At the r²SCAN level, LaF3 in P63/mmc shows a formation energy of -4.49 eV/atom. Experiment gives LaF3 (P-3c1) a formation enthalpy of -1761 kJ/mol (298 K).

At the r²SCAN+SOC level, As1 Na1 Sr1 in P6̄2m, No. 189 shows an intrinsic σ/τ along the a axis at 900 K of 0.00033 ×10¹⁸ per Ω m s and an intrinsic σ/τ along c at 900 K of 0.00075 ×10¹⁸ per Ω m s.

At the r²SCAN+rVV10 level, Cu6 Nb1 Ta1 Te8 in P4̄m2, No. 115 shows a copper phonon band centre of 139 cm^-1, a tantalum phonon band centre of 146 cm^-1, a niobium phonon band centre of 210 cm^-1 and a tellurium phonon band centre of 122 cm^-1.

At the r²SCAN+SOC level, electrons in MgHgS2 in P3m1 shows a (PF/τ)_max (300 K) of 1.6 ×10¹⁰ W/(m K² s), a (PF/τ)_max (600 K) of 4.3 ×10¹⁰ W/(m K² s) and a (PF/τ)_max (900 K) of 7.7 ×10¹⁰ W/(m K² s).

At the r²SCAN level, NdCrS3 in Pnma (at 300 K) shows a lattice heat conductivity of 4.9 W/m·K, a lattice thermal conductivity without isotope scattering of 5.0 W/m·K, a phonon thermal conductivity for a grain size of 100 nm of 3.3 W/m·K, a lattice thermal diffusivity αL of 2.5 mm²/s, a constant-volume heat capacity of 1.95 MJ/(m³ K) and an anharmonic linewidth/frequency (heat-capacity-weighted, %) of 1.0.

At the r²SCAN+U level, Fe1 O4 Y1 in I4₁/amd, No. 141 (at T = 300 K) shows a 50% quantile of the κL-weighted phonon frequency distribution of 75 cm^-1 and a 90% quantile of the κL-weighted phonon frequency distribution of 187 cm^-1.

At the r²SCAN+U and HSE06 level, ErFeO₃ orthoferrite shows a static dielectric constant κ of 23.6.

According to r²SCAN+SOC, p-type conduction in O2 Sr1 in Pnma, No. 62 has an absolute Seebeck coefficient S(T = 600 K) at doping level N = 1e+18 cm⁻³ of 802 μV/K, an absolute Seebeck coefficient S(T = 600 K) at doping level N = 1e+19 cm⁻³ of 604 μV/K, an absolute Seebeck coefficient S(T = 600 K) at doping level N = 1e+20 cm⁻³ of 407 μV/K and an absolute Seebeck coefficient S(T = 600 K) at doping level N = 1e+21 cm⁻³ of 219 μV/K.

According to r²SCAN, Cl2 F1 Tb1 in C2/c, No. 15 has a static dielectric constant κ of 9.8.

At the r²SCAN+SOC level, electrons as charge carriers in orthorhombic BeSiN₂ in Pna2₁, No. 33 shows an absolute Seebeck coefficient S(T = 900 K) at doping level N = 1e+18 cm⁻³ of -624 μV/K, an absolute Seebeck coefficient S(T = 900 K) at doping level N = 1e+19 cm⁻³ of -426 μV/K, an absolute Seebeck coefficient S(T = 900 K) at doping level N = 1e+20 cm⁻³ of -240 μV/K and an absolute Seebeck coefficient S(T = 900 K) at doping level N = 1e+21 cm⁻³ of -122 μV/K.

According to HSE06+SOC, p-type conduction in Ag1 In2 Sb1 Te2 in Cmc2₁, No. 36 has an absolute Seebeck coefficient S(T = 300 K) at doping level N = 1e+18 cm⁻³ of 404 μV/K, an absolute Seebeck coefficient S(T = 300 K) at doping level N = 1e+19 cm⁻³ of 219 μV/K, an absolute Seebeck coefficient S(T = 300 K) at doping level N = 1e+20 cm⁻³ of 97 μV/K and an absolute Seebeck coefficient S(T = 300 K) at doping level N = 1e+21 cm⁻³ of 21 μV/K.

According to r²SCAN, Li2 O1 in P4₂/mnm, No. 136 has an electron–LO-phonon coupling constant αe of 2.16, a conduction-band polaron binding energy of 183 meV, a polaron-renormalized electron effective mass of 0.92 m0, a Fröhlich electron-phonon coupling parameter for holes of 4.26, a hole polaron binding energy of 365 meV and an effective LO phonon energy ħω_LO of 82 meV.